PBEsol predicts that Ge_Ta in Ta2O5 (Cmmm) ((001)-oriented, in-plane biaxial strain of +0.8%, 1 of 12 sites doped) has a lattice constant a of 3.870 Å, a lattice constant b of 13.11 Å, a lattice constant c of 3.832 Å, a mean distance from the doped site to its 6 nearest neighbours of 1.945 Å and a change in volume per atom of -0.647 %.
LDA predicts that a nanosheet of PbSnNF (Pmm2) (2-layer stack) has a density of states within about 0.2 eV of the Fermi level of 0.304 states/eV per atom.
RPBE predicts that H_i (q = 0) in GaAl5As6 (P3m1) (36-atom supercell) has a calculated widest gap near the Fermi level of 1.275 eV and a calculated gap between filled and empty levels of 0.000 eV.
HSE06@PBE predicts that the TlGaSeTe (100) surface (P4/mbm) (4.2 Å thick) has a calculated smallest direct gap of 1.566 eV.
PBEsol gives BaPb2As2O8 (P1) an energy of formation of -1.70 eV per atom.
PBEsol predicts that S_Te (q = 0) (next to 3 Sb) in a sheet of SnSb2S2Te2 (in-plane strain εxx = εyy = -0.5%, 28 atoms per cell) has a calculated widest gap near the Fermi level of 0.309 eV and a calculated gap between filled and empty levels of 0.309 eV.
PBEsol predicts that a neutral Li-on-In antisite in LiInO2 (I41/amd) (under +1.2% of biaxial strain in the (001) plane, 32-atom cell) has a mean outward shift of the defect site's first shell of neighbours of -0.001 Å and a largest shift of a host atom of 0.256 Å.
PBEsol predicts that S substituting for N (next to 2 Al) in In2Al2N3P (Cm) (1 in 12) has a lattice constant a of 12.98 Å, a lattice constant b of 3.523 Å, a lattice constant c of 6.129 Å, a mean distance from the doped site to its 2 nearest neighbours of 2.348 Å and a change in volume per atom of 4.100 %.
SevenNet-0 (machine-learned potential) predicts that Si_N (next to 4 In, 1 Sc and 1 Y) in YScInN3 (I4mm) (1/15 substitution) has a substitution energy of 3.30 eV.
PBE gives the YInP2 (11-20) surface (R-3m) (8.0 Å thick) a surface energy of 0.79 J/m².
PBE predicts that V_S (q = 0) in Mg4S2SeTe (Cmmm) (32-atom simulation cell, with respect to the elemental phases) has a defect formation energy of 3.96 eV.
PBEsol gives V_P (q = 0) (7-fold site) in Sr3P4 (P1) (P-rich case, periodic cell with 28 atoms) a defect formation energy of 1.73 eV.